First-principles data

[HSE] (10-10)-oriented hexagonal La₂CrAl₃ surface (space group P6₃/mmc), thickness t = 4.9 Å: density of electronic states g(E) within roughly 0.2 eV on either side of the Fermi level = 0.630 states/eV per atom, DOS spin polarization near E_F = -0.79 %, largest atomic spin magnetic moment = 3.909 μ_B
[GGA-PBEsol] BaNb2O6 (space group Pbam), Ge substituting for O (site 2 of 3), 1 in 24: substitutional energy = 7.68 eV
[HSE] (11-20)-oriented trigonal CaAu₂AgAl₂ surface (space group P-3m1), thickness t = 8.9 Å (remark: doubtful: it includes the strain energy of another functional's geometry): E_surf = 1.02 J/m^2
[PET-OMat-S (machine-learned potential)] triclinic ordered Mg₂In₂.₅Ga₀.₅ (space group P-1): incompressibility = 42 GPa